r²SCAN predicts that Sr2Pt4AuSn3 (space group P-4m2) has a maximum ρλ over the transport axes of 28.4 ×10⁻¹⁶ Ω m².
r²SCAN gives LaMgSn (space group P63/mmc) a maximum ρλ over the transport axes of 85.6 ×10⁻¹⁶ Ω m².
r²SCAN gives VCuGe2 (space group P4/nmm, tetragonal) a maximum ρλ over the transport axes of 59.0 ×10⁻¹⁶ Ω m².
r²SCAN predicts that V2RuGe (space group Ama2, orthorhombic) has a maximum ρλ over the transport axes of 16.4 ×10⁻¹⁶ Ω m².
r²SCAN predicts that Sc2TaB6 (space group P6/mmm) has a maximum ρλ over the transport axes of 15.1 ×10⁻¹⁶ Ω m².
r²SCAN predicts that Pd3Cu2Au3 (space group Pmmm, orthorhombic) has a maximum ρλ over the transport axes of 11.4 ×10⁻¹⁶ Ω m².
r²SCAN gives MgZnAl (space group P-62m, hexagonal) a maximum ρλ over the transport axes of 11.4 ×10⁻¹⁶ Ω m².
r²SCAN gives La2PdGa2 (space group C2/m, monoclinic) a maximum ρλ over the transport axes of 49.9 ×10⁻¹⁶ Ω m².